Simulation summary

DFT (r2SCAN) gives Cs3LiSn4 in Cmcm an average volume per atom of 42 Å^3/atom.
hybrid DFT (HSE06) predicts that CoZnRb₂F₆ in Fm-3m, cubic has a computed Eg^dir of 5.19 eV.